Calculated properties

formula & system & functional & result \\
\hline
Cl-covered Si(001)-2×1 & reaction GeH4(g) + Cl* → GeH3* + HCl(g) (exchange with a surface group; the two bonds swap partners) at a surface Si atom, 2.36 nm² cell & r2SCAN+rVV10 & zero-point energy correction to the activation energy from the adsorbed state -0.06 eV; ZPE(TS) − ZPE(separated reactants) -0.03 eV; ZPE contribution to the adsorption energy of the precursor state before reaction 0.03 eV; zero-point correction to ΔE_rxn, from the separated reactants to the separated products -0.02 eV \\
α-cristobalite SiO2(101) with 4.9 single silanols per nm² & etch step (*O)3Si(OH) + HBr(g) → (*O)3SiBr + H2O(g) (HBr replacing OH), 1.63 nm² cell & r2SCAN+rVV10 & zero-point correction to the activation barrier from the adsorbed state 0.09 eV; ΔZPE of the transition state relative to the separated reactants 0.14 eV; zero-point energy contribution to the adsorption energy prior to reaction 0.05 eV; change in zero-point energy from the separated reactants to the separated products 0.05 eV \\